Simulation summary

Ba3AlSe4Cl (space group Pnma) by r²SCAN+rVV10 → nearest-neighbour bond length d(Al–Se) 2.34 angstrom, nearest-neighbour bond length d(Ba–Cl) 3.12 angstrom
Bi$_{2}$AgF$_{8}$ (space group No. 12) by DFT-HSE06 → highest Ag on-site moment magnitude within atom-centered spheres 0.62 μ_B
FeSrGe$_{3}$ (space group No. 107) by r²SCAN+SOC → orbital moment μ$_{L}$ of Fe for spins parallel to the c axis 0.047 μ_B, m$_{orb}$(Fe) for M ∥ a 0.074 μ_B
Ga$_{2}$Pt$_{2}$ZrCa (space group No. 164) by DFT-r2SCAN → perceptual lightness L* 71, a* value 1, b* value -7, CIELAB chroma 8
CaAu2Si2 (space group I4/mmm) by DFT-r2SCAN → unscreened intraband plasma energy 5.72 eV, lowest bare plasma energy over all polarisations 5.48 eV, energy of the lowest-lying plasmon 14.41 eV, solar absorptance of an opaque sample 44 %, visible transmittance T$_{vis}$ at a film thickness of 10 nm 35 %, width of the energy range where the principal components of Re ε differ in sign 0.00 eV
CuAg4Au4 (space group I4/mmm) by DFT-r2SCAN → mean Bader effective charge Q$_{B}$ of Cu 0.27 e, mean Bader effective charge Q$_{B}$ of Ag 0.16 e, mean Bader effective charge Q$_{B}$ of Au -0.23 e
AlMoO$_{9}$P$_{2}$ (space group No. 130) by DFT-HSE06 → calculated band-gap energy 3.47 eV
ordered Rb$_{0.5}$Na$_{0.5}$ScCl$_{4}$ (space group No. 148) by r²SCAN+rVV10 shifted to the HSE06 gap → long-wavelength limit of the optical refractive index n$_{∞}$ 1.68, electronic contribution to the dielectric constant 2.83, index of refraction at 589 nm 1.71, birefringence Δn at long wavelengths 0.003, Δn(589 nm) 0.003, V-number 36
NaCuHfSe3 (space group Pnma) by r²SCAN shifted to the HSE06 gap → calculated E$_{onset}$ − E$_{g}$ 0.19 eV, optical absorption edge at 10 μm⁻¹ (direct transitions only) 2.71 eV, coefficient of direct absorption for 589 nm light 2.1 per μm, photovoltaic efficiency limit of a 0.5 μm film from direct optical transitions 18.9 %
Nb$_{3}$HfMg$_{4}$N$_{8}$ (space group No. 166) by DFT-r2SCAN → real part of the dielectric constant at a wavelength of 633 nm 3.3, Im(ε) at 633 nm 0.48
β-HgCu$_{2}$I$_{4}$ by r²SCAN+rVV10 → hole effective mass in the ab plane 0.99 m_0, hole effective mass along c 1.3 m_0
C$_{8}$H$_{6}$N$_{2}$S$_{6}$ (space group No. 14) by r²SCAN+rVV10 → valence-band separation E$_{v1}$ − E$_{v2}$ 0.08 eV